Simulation summary

NaCl-type LaS was studied in r²SCAN, where its theoretical density equals 5.56 g cm⁻³, its E$_{hull}$ (compound itself excluded from the hull) equals -132 meV per atom, its cohesive energy of the solid equals 5.88 eV/atom and its DOS at the Fermi level equals 0.59 per eV per atom. As measured, it has a density of 5.61 g/cm³ (cubic, 298 K) and a cohesive energy of 281 kcal/mol (298 K).
Within r²SCAN, In$_{24}$TaAs$_{7}$O$_{56}$ in No. 5 is found to have a theoretical density of 7.13 g cm⁻³, an E$_{hull}$ (compound itself excluded from the hull) of 31 meV per atom and a cohesive energy of the solid of 4.51 eV/atom.
Within r²SCAN, Ba$_{2}$YNbO$_{6}$ in No. 225 is found to have a theoretical density of 6.06 g cm⁻³, an E$_{hull}$ (compound itself excluded from the hull) of -68 meV per atom and a cohesive energy of the solid of 6.55 eV/atom. In the lab, Ba2YNbO6 (Fm-3m) shows a density of 6.11 g/cm³.
Ca$_{3}$ZnMnO$_{6}$ in No. 167 was studied in r²SCAN, where its theoretical density equals 4.41 g cm⁻³, its E$_{hull}$ (compound itself excluded from the hull) equals -1 meV per atom and its cohesive energy of the solid equals 5.22 eV/atom.
Within r²SCAN, YIn$_{2}$Sn in No. 123 is found to have a theoretical density of 7.24 g cm⁻³, an E$_{hull}$ (compound itself excluded from the hull) of 13 meV per atom, a cohesive energy of the solid of 3.54 eV/atom and a DOS at the Fermi level of 0.42 per eV per atom.
Pd6CuSb in Fm-3m was studied in r²SCAN, where its theoretical density equals 11.24 g cm⁻³, its E$_{hull}$ (compound itself excluded from the hull) equals 31 meV per atom, its cohesive energy of the solid equals 4.12 eV/atom and its DOS at the Fermi level equals 0.72 per eV per atom.
Within r²SCAN+rVV10, arsenopyrite-type RuSbS is found to have a theoretical density of 7.70 g cm⁻³, an E$_{hull}$ (compound itself excluded from the hull) of -36 meV per atom and a cohesive energy of the solid of 4.74 eV/atom. In the lab, it shows a density of 7.76 g/cm³ (arsenopyrite type, 298 K, X-ray density).
Ba$_{2}$CoO$_{4}$ in No. 62 was studied in r²SCAN, where its theoretical density equals 5.62 g cm⁻³ and its cohesive energy of the solid equals 5.17 eV/atom.